DFT results

DFT (PBEsol) gives V2ZnO6 [C2] (remark: doubtful: this method may have relaxed the cell to another structure than the given one) a lowest optical phonon frequency at Γ (imaginary shown as negative) of 46.07 1/cm and a mean electronic dielectric constant ε_∞ of 4.709.